DFT results

1. SiHCl2 adsorbed on Ni/Si-terminated NiSi(111) precovered with 1.9 acac per nm², 1.54 nm² cell, acac: acetylacetonate: rev-vdW-DF2 (remark: this method missed its lab check on clean surfaces) formation energy (against HCl(g), SiH4(g) and H2(g)) -2.53 eV
2. CCHC(C)CHCHCC adsorbed on Ru(0001) precovered with 2.0 CN per nm², 1.02 nm² cell: RPBE//rev-vdW-DF2 (remark: the same calculation in rev-vdW-DF2 missed its lab check on clean surfaces) formation energy (against CH4(g) and H2(g)) 11.23 eV, change in adsorption energy from the clean surface (positive if weaker) 0.12 eV